First-principles data

With r2SCAN, we obtain for Sc2Fe3Cu (#194) a R(450 nm) of 53 %, a R(550 nm) of 52 %, a R(633 nm) of 56 % and a R(650 nm) of 56 %.

With r2SCAN+U, we obtain for Ce3CmV4O16 (#21) a M_tot of 10 μB per formula unit and a μ0M of 0.33 T.

Calculations on Ag5GaAl (#63) with r2SCAN yield a R(450 nm) of 64 %, a R(550 nm) of 70 %, a R(633 nm) of 71 % and a R(650 nm) of 72 %.

With r2SCAN, we obtain for Ra2BiIrO6 (#225) an electronic DOS at the Fermi energy of 0.35 per eV per atom.

Calculations on Bi4SeS5 (#12) with r2SCAN shifted to the HSE06 gap + spin-orbit coupling yield a long-wavelength refractive index of 4.57, an electronic part of the relative permittivity (εel) of 20.9, a real part of the complex refractive index at 589 nm of 4.08, a Δn (long-wavelength limit) of 0.963, a Δn(589 nm) of 0.399 and a threshold energy for direct absorption of 1 per micrometer of 0.48 eV.

Calculations on CoRhPd (Cmcm) with r2SCAN yield a net magnetization of 1.16 Bohr magnetons per atom.

Calculations on Ca2Ni4AlSn3 (#115) with r2SCAN yield a Ni 3d orbital occupancy per atom of 9.0, a centre of gravity of the occupied Ni 3d states with respect to the Fermi energy of -1.76 eV, an Al 3p orbital occupancy per atom of 2.4, a centre of gravity of the occupied Al 3p states with respect to the Fermi energy of -3.05 eV, a Sn 5s orbital occupancy per atom of 1.5 and a centre of gravity of the occupied Sn 5s states with respect to the Fermi energy of -7.80 eV.

With r2SCAN, we obtain for LaPdGe (P-6m2) an unscreened Drude plasma energy of 2.67 eV, a lowest unscreened intraband plasma energy over electric-field directions of 1.61 eV, an energy of the lowest-lying plasmon of 13.36 eV, a quasi-static Q_LSPR (−ε1/ε2) at 633 nm of 0.09, a solar absorptance at zero transmittance of 49 % and a visible light transmittance of a 10 nm film of 42 %.